First-principles data

wurtzite GaN in P63mc, F on N's site next to Sc on Ga's site | HSE06 hybrid DFT (remark: shallow levels aren't counted) | most positive stable net charge 2 e | minimum stable defect charge q 0 e